Simulation summary

Formula & Case & Method & Remark & Result \\
\hline
a-SiO2 after densification & one H2O molecule, TS geometry at one supercell's bottleneck, ringed by 10 Si and 10 O atoms and centred 2.01 Å from the nearest atom of the empty host, with a closest H–O contact of 1.87 Å & r2SCAN+rVV10 & the glass is a bond-switching model; a lower path may be missing & 7th highest harmonic frequency from the guest-only partial Hessian 340 cm-1; 8th highest harmonic frequency from the guest-only partial Hessian 250 cm-1 \\
porous organosilicate glass (SiCOH) with two methyl groups to three Si (modelled as Si27C18O45H54) & one Xe atom, at one cell's lowest site, centred 3.23 Å from the nearest atom of the undisturbed glass, closest contact Xe to H 3.27 Å, at rest & r2SCAN+rVV10 & the glass is a bond-switching model & harmonic vibrational frequency of the guest's highest mode with the glass atoms frozen 30 cm-1; ω_harm of the guest (2nd highest mode, fixed host) 20 cm-1; harmonic vibrational frequency of the guest's 3rd highest mode with the glass atoms frozen 20 cm-1 \\